Computed values

formula & case & theory & remark & area-normalised energy barrier to interlayer sliding [meV Å⁻²] & maximum interlayer shear stress [MPa] & second-order 2D elastic constant C11 of a single sheet [N/m] & second-order 2D elastic constant C12 of a single sheet [N/m] \\
\hline
GaSe-type In2SeTe bilayer (upper layer Se-In-In-Te, lower layer Te-In-In-Se, from the bottom) sliding from AbbA BccB to AbbA CaaC stacking & sites lettered from the bottom, anions in capitals & r2SCAN+rVV10 & not checked against measurements & 1.678 & 355 & 54.2 & 15.0 \\